Ta2Mn3Au [P63/mmc, no. 194] by DFT (PBEsol) => density of states within about 0.4 eV of the Fermi level 0.980 states/eV per atom
Cd6S5Te [Cm, no. 8] by mBEEF => calculated widest gap near the Fermi level 1.104 eV, calculated gap between filled and empty levels 1.104 eV
TiSnNbS6 [Cm, no. 8], Bi_Sn, doped with 16.7% bismuth by r2SCAN+D3(BJ)+SOC => density of states within about 0.4 eV of the Fermi level 0.311 states/eV per atom
(110)-oriented ScIrCoIn surface [F-43m, no. 216], 6.7 Å thin film by DFT (PBEsol) => work function 4.3 eV
Na2LiTlCl6 [R3, no. 146] by DFT (PBEsol) => calculated widest gap near the Fermi level 3.485 eV, calculated gap between filled and empty levels 2.634 eV
Fe8Ga [Immm, no. 71] by HSE06 hybrid DFT => calculated band gap 0.0 eV
Ba8AgAs5 [I-4, no. 82], Ge_As (site 1 of 2), doped with 20% germanium by MS1 (remark: doubtful: differences from other cells or methods may come from unequal k-meshes, smearings or other settings) => largest spin moment on one atom 0.270 μB
LaCo5P3 [Cmcm, no. 63] by PBEsol+U => density of states within about 0.4 eV of the Fermi level 0.602 states/eV per atom
TlCu3Se2, thin (100)-oriented layer, roughly 14 Å in thickness, outermost Se sites occupied by S by HSE12s => calculated band gap 1.0 eV
(11-20)-oriented BaOsF6 surface [R-3, no. 148], 11.2 Å thin film by SevenNet-l3i5+D3(BJ) (machine-learned potential) => surface energy 0.4 J/m²
Ba2ZnO3 [C2/c, no. 15], Na_Ba (site 2 of 2), substituted fraction x = 1/8 by HSE06 hybrid DFT => net spin moment of the cell 1 μB, largest spin moment on one atom 0.175 μB
Ge13Si [R3], P substituting for Ge (site 5 of 5), 1 in 52 by HSE06 hybrid DFT => calculated widest gap near the Fermi level 0.632 eV, calculated gap between filled and empty levels 0.000 eV
Sc4PdZnAl2 [R-3m, no. 166], Sc_Zn^{×}, 32-atom supercell by HSEsol => density of states within about 0.4 eV of the Fermi level 0.560 states/eV per atom
Hf6PtP2 [P-62m, no. 189] by MS-B86bl (remark: doubtful: it includes the strain energy of another functional's geometry) => formation energy -0.9 eV per atom
Ag3CuO2 [R-3m, no. 166], Hg_Cu, substituted fraction x = 1/4 by HSE06 hybrid DFT => calculated widest gap near the Fermi level 0.697 eV, calculated gap between filled and empty levels 0.000 eV
ordered MoS0.5Te1.5 [C2/m, no. 12], freestanding sheet, 4L by HISS+SOC => calculated smallest direct gap 1.308 eV
(10-10)-oriented YPdZn surface [P-62m, no. 189], 18.7 Å thin film by HSE06 hybrid DFT (remark: doubtful: it includes the strain energy of another functional's geometry) => surface energy 1.3 J/m²
Ru3CoNi2Al6 [Amm2, no. 38], Au_Ru (next to 8 Al, 2 Co, 1 Ni and 3 Ru), substituted fraction x = 1/6 by vdW-DF3-opt2 => density of states within about 0.4 eV of the Fermi level 0.381 states/eV per atom
CdZn6Se7 [R3m, no. 160], Cd_Zn^{×} (site 3 of 6), 42-site supercell, all Δμ = 0 relative to the elemental phases by DFT-LDA (remark: doubtful: it includes the strain energy of another functional's geometry) => formation energy 0.2 eV
RuCo2Al [Fm-3m], (110) surface, 8.2 Å film by DFT (PBEsol) => calculated band gap 0.0 eV
Ba2Pd4InSn3 [P-4m2], neutral In-on-Pd antisite (site 3 of 3), 30-atom cell by DFT (PBEsol) => density of states within about 0.4 eV of the Fermi level 0.555 states/eV per atom
ordered LaPtSi0.5Ge1.5 [Amm2, no. 38] by BEEF-vdW (remark: doubtful: it includes the strain energy of another functional's geometry) => formation energy -0.9 eV per atom
Sr2CaGa2Ge2 [Immm, no. 71] by r2SCAN meta-GGA => lattice constant a 4.163 Å, lattice constant b 4.699 Å, lattice constant c 18.93 Å
UPt2Sn [P63/mmc], (11-20) surface, 4.1 Å film by DFT (PBEsol) => density of states within about 0.2 eV of the Fermi level 2.385 states/eV per atom, spin polarisation near the Fermi level 56.04 %, largest spin moment on one atom 1.796 μB